{"compound": "ReCoP", "space_group": "Pnma", "system": "(010) surface, 7.5 Å film", "method": "PW91", "remark": "doubtful: it includes the strain energy of another functional's geometry", "specific surface energy [J m-2]": 2.3}
{"compound": "MoWGeSi₃ (110)", "space_group": "P4mm", "system": "9.1 Å film", "method": "DFT-PBEsol", "specific surface energy [J m-2]": 2.3}
{"compound": "B20 PtAl", "space_group": "P213", "system": "(110) surface, 10.4 Å film", "method": "MS2", "remark": "doubtful: it includes the strain energy of another functional's geometry", "specific surface energy [J m-2]": 2.1}
{"compound": "Ta₂HfC₃ (110)", "space_group": "I4/mmm", "system": "9.0 Å film", "method": "PET-OMAD-S (machine-learned potential)", "specific surface energy [J m-2]": 1.7}
{"compound": "zinc-blende AlP (110)", "system": "3.9 Å film", "method": "DFT-PBE", "specific surface energy [J m-2]": 0.7}
{"compound": "CaF2-type CoSi₂ (111)", "system": "18.6 Å film", "method": "DFT-PBE", "specific surface energy [J m-2]": 1.5}
{"compound": "AgAl4", "space_group": "R-3m", "system": "(10-11) surface, 7.5 Å film", "method": "EAM (force field)", "specific surface energy [J m-2]": 1.1}
{"compound": "ordered TaAs₀.₅P₀.₅ (100)", "space_group": "Imm2", "system": "8.4 Å film", "method": "DFT-PBE", "remark": "doubtful: it includes the strain energy of another functional's geometry", "specific surface energy [J m-2]": 2.4}
{"compound": "ordered SrSe₀.₅S₀.₅ (110)", "space_group": "P4/mmm", "system": "15.5 Å film", "method": "PET-OMat-S (machine-learned potential)", "specific surface energy [J m-2]": 0.3}
{"compound": "TiSi (010)", "space_group": "Cmmm", "system": "10.5 Å film", "method": "PET-OMat-S (machine-learned potential)", "specific surface energy [J m-2]": 1.0}
{"compound": "B1 PbS (001)", "system": "17.7 Å film", "method": "PET-MAD-S 1.6 (machine-learned potential)", "specific surface energy [J m-2]": 0.2}
{"compound": "ZnTe (110)", "system": "8.7 Å film", "method": "DFT-PBE", "specific surface energy [J m-2]": 0.2, "expt.": "surface energy 0.56 J/m² ((110) face, fracture energy, fracture experiments)"}
{"compound": "In₂Ni₃Sb₂ (010)", "space_group": "Cm", "system": "8.1 Å film", "method": "DFT-PBE", "specific surface energy [J m-2]": 0.9}
{"compound": "Sr4MgZnN4", "space_group": "Cmmm", "system": "(100) surface, 10.8 Å film", "method": "DFT (LDA)", "remark": "doubtful: it includes the strain energy of another functional's geometry", "specific surface energy [J m-2]": 0.7}
{"compound": "Nb₂O₅ (010)", "space_group": "Pmmn", "system": "19.3 Å film", "method": "DFT (r2SCAN)", "specific surface energy [J m-2]": 0.8}
{"compound": "A-type Sc₂O₃ (0001)", "system": "16.6 Å film", "method": "DFT (LDA)", "remark": "doubtful: it includes the strain energy of another functional's geometry", "specific surface energy [J m-2]": 0.9}